| compound | symmetry | system | functional | remark | formation energy relative to that of off-center C on Al's site, at the 1a Al site [eV] |
|---|---|---|---|---|---|
| Pd₂Al₃ | P-3m1 | rearranged defect that replaces one Al with C | r2SCAN meta-GGA | not checked against measurements | -0.83 |